{"compound": "Fe14CoZn", "space_group": "#65", "method": "r2SCAN+SOC", "magnetic anisotropy constant K [MJ/m³]": 0.19, "magnetocrystalline anisotropy (MCA) [meV per magnetic atom]": 0.015, "theoretical (BH)_max [kJ/m³]": 355}